First-principles data

| Formula | System | Theory | Shortest nonbonded distance from O of the adsorbed species to S of the substrate surface [Å] |
|---|---|---|---|
| EtOH adsorbed on a free monolayer of MoS2 | coverage 0.72 per nm², intact | r2SCAN+rVV10 | 3.26 |